Simulation summary

Compound & Space group & System & Functional & Remark & Conduction-band effective mass [mₑ] & observed \\
\hline
As4Se2S3 & C2/c & -2.4% uniaxial strain along [100] & rev-vdW-DF2 & - & 0.55 & - \\
In2Al4P5Sb & P3m1 & - & DFT-r2SCAN & - & 0.37 & - \\
scotlandite (lead sulphite) & - & - & TPSS & - & 0.64 & - \\
Ca3OTe2 & P-3m1 & - & rSCAN & - & 0.42 & - \\
ordered Ga$_{1.5}$Al$_{0.5}$O$_3$ & Cmc2$_1$ & - & DFT-PBEsol & - & 0.27 & - \\
B-ditantalum pentoxide & - & - & DFT-PBEsol & - & 1.80 & - \\
WO3 & Pbcn & - & DFT-HSE06 & doubtful: the result may have an error that comes from the set-up or the analysis & 0.39 & WO3 (P21/c): electron mass = 0.9 m_e (298 K, approximate value) \\
TlLa$_2$RbSe$_4$ & P$\bar{6}$m2 & - & HSE12s & - & 0.75 & - \\
TaLiI$_6$ & C2/m & - & r²SCAN+D3(BJ) & doubtful & 0.95 & - \\
zirconium orthogermanate & I4$_1$/a & [100], [001] shear strain component = +2.25% & DFT-PBEsol & doubtful & 0.86 & - \\
BiScBa$_2$O$_6$ & R$\bar{3}$ & in the Pb$_2$ScBiO$_6$ lattice & DFT-r2SCAN & - & 0.53 & - \\
C$_2$H$_6$Zn & P2$_1$/c & - & rVV10 & - & 0.61 & - \\